When monoclinic NiCo2Ru (Cm) (pressurized to 8 GPa) is calculated with optPBE-vdW, the density of states within about 0.2 eV of the Fermi level is 1.472 states/eV per atom, the mean Fermi velocity is 2.441 10⁵ m/s, the spin polarisation near the Fermi level is -8.38 % and the largest spin moment on one atom is 1.029 μB.

When Pb2In2S3Po2 (P-3m1) (+2.4% biaxial strain in the (0001) plane, other dimensions held) is calculated with rVV10, the density of states within about 0.2 eV of the Fermi level is 0.118 states/eV per atom.

When tetragonal Nb5Te4 (I4/m) (ε_[001] = +2%, uniaxial) is calculated with DFT (LDA), the density of states within about 0.2 eV of the Fermi level is 0.669 states/eV per atom.

We ran r²SCAN-L on BAl3N3Sb (P3m1) and found that its density of states within about 0.2 eV of the Fermi level is 0.150 states/eV per atom.

We ran DFT-r2SCAN on orthorhombic Cu3RhNi (Imm2) and found that its density of states within about 0.2 eV of the Fermi level is 0.943 states/eV per atom.

We ran SCAN on Mo2IrO6 (P-3m1) (at 7.5 GPa) (remark: not the ground state) and found that its density of states within about 0.2 eV of the Fermi level is 0.181 states/eV per atom, its spin polarisation near the Fermi level is -20.26 % and its largest spin moment on one atom is 1.760 μB.

When rhombohedral Y3C (R-3m) (pressurized to 0.5 GPa) is calculated with OFR2, the density of states within about 0.2 eV of the Fermi level is 1.110 states/eV per atom and the mean Fermi velocity is 1.802 10⁵ m/s.

When rhombohedral Mo2Ru3C2N3 (R3m) (pressurized to 16 GPa) is calculated with r²SCAN+rVV10 (remark: doubtful: the average over energy may be far from the value at the Fermi level itself, and can even change the other way), the density of states within about 0.2 eV of the Fermi level is 0.471 states/eV per atom.

We ran DFT-HSE06 on trigonal MoTiSnS6 (P3m1) and found that its density of states within about 0.2 eV of the Fermi level is 0.141 states/eV per atom.

When OsRuRh8 (P2/m) (-3% biaxial strain in the (100) plane) is calculated with DFT-r2SCAN (remark: doubtful: the average over energy may be far from the value at the Fermi level itself, and can even change the other way), the density of states within about 0.2 eV of the Fermi level is 1.080 states/eV per atom.

We ran DFT-PBEsol on Co2Cu2Ni3 (R3m) and found that its density of states within about 0.2 eV of the Fermi level is 0.995 states/eV per atom, its spin polarisation near the Fermi level is -64.27 % and its largest spin moment on one atom is 1.671 μB.

We ran DFT (LDA) on trigonal BiInAu2Pt (P3m1) and found that its density of states within about 0.2 eV of the Fermi level is 0.427 states/eV per atom.

We ran DFT-HSE06 on high-temperature cubic SnNi3 and found that its density of states within about 0.2 eV of the Fermi level is 0.431 states/eV per atom and its mean Fermi velocity is 7.719 10⁵ m/s.

We ran DFT-r2SCAN on B2 RhAl (Pm-3m) (-1.5% biaxial strain in the (001) plane) and found that its density of states within about 0.2 eV of the Fermi level is 0.298 states/eV per atom, its mean Fermi velocity is 5.435 10⁵ m/s and its energy relative to the unstrained cell is 6.871 meV/atom.

When trigonal BiInCuNi3 (P3m1) is calculated with DFT (LDA), the density of states within about 0.2 eV of the Fermi level is 0.471 states/eV per atom.

We ran PBEsol+SOC on MnCo (Pm-3m) (+1.5% uniaxial strain along [001]) and found that its density of states within about 0.2 eV of the Fermi level is 0.902 states/eV per atom, its largest spin moment on one atom is 2.740 μB and its largest orbital moment on one atom, in size is 0.041 μB.